Simulation summary

Calculations on vacancy-compensated Al-doped Zn₀.₆₇Mg₀.₃₃O in the layered hexagonal phase, kept flat, with 4.17% Al and 2.08% vacancies per cation site (zero pressure, one Zn₂₉Mg₁₆Al₂O₄₈ SQS) with r2SCAN+rVV10 yield a V/N_cation of 21.97 Å3 and a lattice parameter ratio c/a of 1.258.
With r2SCAN+rVV10, we obtain for ferroelectric orthorhombic (Pca2_1) ZrO₂ with 3.12% uncompensated oxygen vacancies (per O site) ((111) film, +2% biaxial strain, Zr₃₂O₆₂ supercell, uniform switching with O crossing the cation planes via Pbcm) a VTS per cation of 33.82 Å3 and a calculated band gap (at the transition state) of 1.9 eV.
With r2SCAN+rVV10, we obtain for strontium- and silicon-codoped wurtzite AlN, with 4.17% and 4.17% of cation sites occupied, respectively (unstressed, one Al₄₄Sr₂Si₂N₄₈ SQS, uniform polarity inversion across the flat-layer hexagonal state) a VTS per cation of 20.14 Å3, a c/a ratio at the transition state of 1.281 and a calculated band gap (at the transition state) of 3.4 eV.
Calculations on antipolar orthorhombic Pbca Hf₀.₂₅Zr₀.₇₅O₂ with an aluminum cation fraction of 6.25% and a compensating oxygen-vacancy concentration of 1.56% of O sites (zero pressure, one Zr₂₃Hf₇Al₂O₆₃ SQS) with r2SCAN+rVV10 yield a V/N_cation of 33.14 Å3.
With r2SCAN+rVV10, we obtain for polar orthorhombic (Pca21) HfO2 with Nd on 6.25% of the cation sites and compensating vacancies on 1.56% of the O sites ((001) film at -2% biaxial strain, one quasi-random Hf30Nd2O63 cell, uniform polarization reversal with oxygen crossing the cation planes, through Pbcm) (remark: 4f levels left out) a VTS per cation of 32.59 Å3 and a calculated band gap (at the transition state) of 3.8 eV.
Calculations on wurtzite AlN with Zn on 16.7% of the cation sites and Zr on 16.7% of the cation sites ((0001) film at +1% biaxial strain, one quasi-random Al32Zn8Zr8N48 cell, uniform polarization reversal through the layered hexagonal structure) with r2SCAN+rVV10 yield a VTS per cation of 20.99 Å3, a c/a ratio at the transition state of 1.408 and a calculated band gap (at the transition state) of 1.0 eV.
With r2SCAN+rVV10, we obtain for polar orthorhombic ZrO₂ (space group 29) with cation-site La at 6.25% and compensating O vacancies on 1.56% of the O sublattice ((001) film biaxially strained by +2%, one Zr₃₀La₂O₆₃ SQS, P reversal in 32 f.u., lowest path found, path unconstrained) a VTS per cation of 35.66 Å3 and a calculated band gap (at the transition state) of 4.0 eV.
Calculations on Zn-Ge co-doped h-BN-like AlN (4.17% Zn, 4.17% Ge of cation sites), constrained to be planar (zero pressure, one Al₄₄Zn₂Ge₂N₄₈ SQS) with r2SCAN+rVV10 yield a V/N_cation of 19.60 Å3 and a lattice parameter ratio c/a of 1.269.